First-principles data

Q: What does PBE0-D3(BJ)//ωB97X-D3(BJ) give for the vapor-phase conversion of MoCl₄ into Mo(SiH₃)₂Cl₄ via Si₂H₆ oxidative addition (remark: the same calculation in ωB97M-V missed its lab check on transition metals' reaction enthalpies)?
A: The enthalpy change from reactants to products at 298 K is 104.9 kJ mol⁻¹.

Task: estimate the r²SCAN result for Ti-doped t-HfO₂ (P42/nmc, 18.8% Ti on cation sites) (relaxed lattice parameters and positions (zero stress), one Hf₂₆Ti₆O₆₄ SQS, no configurational averaging) (remark: the same calculation in r2SCAN+rVV10 missed its lab check; the tetragonal cell is distorted, and is tetragonal only on average).
Answer: total energy relative to the ferroelectric orthorhombic phase (Pca21) 17.6 meV per formula unit

Q: What does RPBE on rescaled rev-vdW-DF2 geometries give for the CoSi(100) surface (Co/Si-terminated) containing one Si_Co defect at a depth of 3.0 Å (remark: the same calculation in rev-vdW-DF2 missed its lab check on pure metals; metastable, as a structure with a displaced host atom lies lower)?
A: The segregation energy relative to the equivalent site 4.3 Å below the surface (negative if this site is favored) is -0.46 eV.

Q: What does a collision-limit estimate on r2SCAN-D4//PBE0-D3(BJ) give for the gas-phase reaction Ti(OMe)4(NMe3) → Ti(OMe)4 + NMe3 (remark: not checked against measurements)?
A: The maximum possible log10 k∞ at 200 °C, k∞ in s⁻¹ is 12.8.

Q: What does r2SCAN-D4//ωB97X-D3(BJ) give for the gas-phase dissociation PtI4 → PtI3 + I (remark: not checked against measurements)?
A: The dissociation energy at 0 K is 1.37 eV.

Task: estimate the HISS + transition-state theory with r2SCAN prefactors result for V_O defect in amorphous InGaZnO₄ with a low density of 5.24 g/cm³ (sample #6, 168 atoms) (remark: a learned potential made the glass; not checked against measurements; corrected for the glass's own relaxation).
Answer: lg(D / cm² s⁻¹) at 100 °C for q = +2 -27.3, lg(D / cm² s⁻¹) at 200 °C for q = +2 -21.4, lg(D / cm² s⁻¹) at 300 °C for q = +2 -17.5 and lg(D / cm² s⁻¹) at 400 °C for q = +2 -14.8

Task: estimate the r²SCAN result for one additional O atom incorporated in an amorphous Ti₃₇Al₂₇C₃₆ matrix (average over simulation cells, zero-point energy not included) (remark: not checked against measurements; for H in metallic glasses such barriers are mostly above the measured ones; a learned potential made the glass).
Answer: activation energy Q_p for permeation from gaseous triplet O₂ on a per-atom basis -3.19 eV

Task: estimate the r2SCAN ΔSCF on r2SCAN+rVV10 geometries result for a C atom (in C8H23N4Ti; bonded to 3 H and N; one of 6 alike) of reacted Ti(NMe2)4 (split into C8H23N4Ti (on W) and H (on W)) on bare W(110) surface (adsorbate coverage of 0.88 per nm²) (remark: not checked against measurements; other products may be lower; the hole is probably overscreened in this small cell; a charge-transfer final state, so the main line may lie higher).
Answer: XPS chemical shift of C 1s relative to carbon bonded to 3 H and N in gaseous tetrakis(dimethylamido)titanium, corrected by adding the adsorbate-free substrate's work function 0.59 eV and final-state (screening) part of the C 1s shift (relative to C bonded to 3 H and N in gaseous Ti(NMe2)4, after adding the adsorbate-free surface's work function) -1.51 eV